Simulation summary

Crystal  Case  Theory  Remark  Gibbs energy of activation at 25 °C taken as the largest increase from the reactants or any preceding minimum [kJ/mol]  log10 of the reaction rate per bond in 1/s from the Eyring equation at 25 °C with 1 M etchant
aqueous cleavage of the In-O bond of In(OH)2(H2O)-OZn(OH)(H2O)2 (a cluster model of an oxide of In, Ga, Zn or Sn, such as IGZO or ITO) by HF  microsolvated by 3 extra waters, 1 mol/L etchant, metal binds the entering ligand first  r2SCAN-D4/SMD//B3LYP-D4  this method missed its lab check; the metal has fewer neighbors than in many solids, so may react far more easily than its film; the metal may hold too few waters; ωB97M-V's barriers on metals are below measured ones; forms with a further bridge, which can be much lower, were left out  44.7  5.0